Computed values

compound	space group	system	functional	remark	result	experimental value
CeZrPd2Sb2	#12	uniaxially strained by +3% along [11-20]	mBEEF	-	largest spin moment on one atom 1.014 μB	-
Rb2MoF4Br2	I4/mmm	-	GGA-PBEsol	doubtful: two programs disagree under PBEsol	largest spin moment on one atom 1.139 μB	-
V3MoSe2Te6	#156	-	LDA	-	largest spin moment on one atom 0.540 μB	-
Fe3S4	#227	-	HSE12	doubtful	largest spin moment on one atom 3.410 μB	-
Ba2RuInO6	#225	(111) biaxial strain, ε = +1%	r2SCAN+D3(BJ)-ATM	not the ground state	largest spin moment on one atom 1.762 μB; energy relative to the unstrained cell 2.506 meV/atom; mean in-plane stress, positive in tension 2.879 GPa	-
CuAgCoBr4	#82	uniaxially strained by +3% along [110], zero transverse strain	LDA	-	largest spin moment on one atom 2.386 μB	-
Ba2RuAlO6	#225	shear strain of +4.5% between the [110] and [001] directions	HSE12	not the ground state	largest spin moment on one atom 1.813 μB; energy relative to the unstrained cell 10.86 meV/atom; shear stress 6.396 GPa	-
CrAlH6	#148	-	LDA	-	largest spin moment on one atom 2.676 μB	-
Cs2KMoI6	Fm-3m	-	PBEsol+SOC	-	largest spin moment on one atom 2.384 μB; largest orbital moment on one atom, in size 0.037 μB	-
SnMn2S6	P-3m1	-	HSE	-	largest spin moment on one atom 3.563 μB	-
InFeB2O6	#148	uniaxially strained by +1% along [11-20]	HSE	not the ground state	largest spin moment on one atom 4.246 μB; energy relative to the unstrained cell 0.836 meV/atom; uniaxial stress, positive in tension 2.767 GPa	-
defect chalcopyrite MnGa2S4	-	+3% biaxial strain in (001), no Poisson relaxation	r2SCAN+rVV10	-	largest spin moment on one atom 4.397 μB; energy relative to the unstrained cell 11.06 meV/atom; mean in-plane stress, positive in tension 2.600 GPa	-
NaSmO2	#141	-	r2SCAN+SOC	-	largest spin moment on one atom 4.829 μB; largest orbital moment on one atom, in size 0.641 μB	-
orthorhombic CuGeO3	Pmma	-1.5% uniaxial strain along [010], other dimensions held	TPSSh	not the ground state	largest spin moment on one atom 0.701 μB	-
FrOsF6	#166	(10-10) biaxial strain, ε = -2%	GGA-PBEsol	-	largest spin moment on one atom 1.585 μB; energy relative to the unstrained cell 1.348 meV/atom; mean in-plane stress, positive in tension -0.588 GPa	-
Tl2MnSnSe4	I-42m	on the lattice of Tl2MnSnTe4	r2SCAN+rVV10	doubtful: the result may have an error that comes from the set-up or the analysis	largest spin moment on one atom 4.536 μB	-
ilmenite-type MnNiO3	-	-	vdW-DF-cx	-	largest spin moment on one atom 2.414 μB	ordered moment 2.2 μB (for Mn, neutron diffraction)
VWSe3Te	#156	at the lattice parameters of TaWSe3Te	r2SCAN+rVV10	-	largest spin moment on one atom 1.109 μB	-
NiCN2	#166	-	AM05	-	largest spin moment on one atom 1.158 μB	-
Dy2CN2O2	#164	at the lattice parameters of La2CN2O2	r²SCAN	-	largest spin moment on one atom 4.836 μB	-
TiMnAlGa	I4/mmm	-	HSE	-	largest spin moment on one atom 4.208 μB	-
NbVF6	I4/mmm	+1% uniaxial strain along [110]	HSE	-	largest spin moment on one atom 2.406 μB; energy relative to the unstrained cell 1.105 meV/atom; uniaxial stress, positive in tension 2.089 GPa	-
LiFeZr2O6	#146	-	WC	-	largest spin moment on one atom 3.788 μB	-
Mn3HgTe4	P1	+3% uniaxial strain along [010]	mTASK	-	largest spin moment on one atom 4.594 μB	-